First-principles data

formula  system  method  remark  net Bader charge of the copper atom in the ground state [e]  Bader charge of Cu with the core hole (hole charge included) [e]
clean Cu(111)  surface Cu atom (bonded to 9 Cu, and to Cl of the adsorbate; level with the adsorbate-free surface's top heavy atom; one of 3 alike) beside the adsorbed product of the step BCl3 → BCl2* + Cl*, coverage = 1.14/nm2  r2SCAN on r2SCAN+rVV10 geometries  the product may have lower forms  0.14  0.64